{"formula": "R-3m RbSmO2(0001) on Fm-3m ZrO2(111)", "xc": "r2SCAN+rVV10", "work of separation [J/m²]": 0.262, "shortest distance across [Å]": 3.32, "interface dipole [eV]": -1.55}
{"formula": "film of inverse perovskite K₃AuO (110) on cubic InP (110)", "xc": "r2SCAN+rVV10", "work of separation [J/m²]": 0.292, "shortest distance across [Å]": 3.14, "interface dipole [eV]": -2.17}
{"formula": "film of monoclinic CoGe (110) on tetragonal NbAs (103)", "xc": "r2SCAN+rVV10", "work of separation [J/m²]": 2.65, "shortest distance across [Å]": 2.23, "contact potential [eV]": 0.0150}
{"formula": "I-42d ZnCN2(110) on Fm-3m MgSe(100)", "xc": "r2SCAN+rVV10", "work of separation [J/m²]": 0.532, "shortest distance across [Å]": 2.18, "interface dipole [eV]": 0.560}